{"formula": "Ba3In2O6", "sg": "I4/mmm", "case": "(001) facet", "xc": "r²SCAN", "ionization potential [eV]": 4.40}
{"formula": "Na2Cu2HfS4", "sg": "C2/m", "case": "(20-1) facet", "xc": "r²SCAN", "ionization potential [eV]": 3.92}
{"formula": "PdTeBr2", "sg": "P-1", "case": "(001) facet", "xc": "r2SCAN+rVV10", "ionization potential [eV]": 6.53}
{"formula": "PbY2Te4", "sg": "Pnma", "case": "(001) facet", "xc": "r²SCAN", "ionization potential [eV]": 5.32}
{"formula": "In2Te3", "sg": "Cc", "case": "(010) facet", "xc": "r2SCAN+rVV10", "ionization potential [eV]": 5.21}
{"formula": "Li5PSe4Cl2", "sg": "Cm", "case": "(010) surface", "xc": "r2SCAN+rVV10", "ionization potential [eV]": 5.67}
{"formula": "K2CN2", "sg": "C2/m", "case": "(010) facet", "xc": "r2SCAN+rVV10", "ionization potential [eV]": 3.83}
{"formula": "Gd3CdAlS7", "sg": "P63", "case": "(10-10) facet", "xc": "r²SCAN", "ionization potential [eV]": 5.41}
{"formula": "ZnBe2Te3", "sg": "Cc", "case": "(010) facet", "xc": "r2SCAN+rVV10", "ionization potential [eV]": 5.44}
{"formula": "defect chalcopyrite ZnAl2Te4", "case": "(100) facet", "xc": "r²SCAN", "ionization potential [eV]": 5.52}
{"formula": "Ba3Fe2O6", "sg": "I4/mmm", "case": "(001) surface", "xc": "r²SCAN", "ionization potential [eV]": 3.27}
{"formula": "YAlGeO5", "sg": "Pbam", "case": "(201) facet", "xc": "r²SCAN", "ionization potential [eV]": 6.97}